ordered SrNiSn₀.₅Si₀.₇₅Ge₀.₇₅ in Cm by HSE06 (remark: doubtful: it includes the strain energy of another functional's geometry) => E_mix (ref. Sr₂Ni₂SnSi₃ and Sr₂Ni₂SnGe₃, both Cm) 0.017 meV atom⁻¹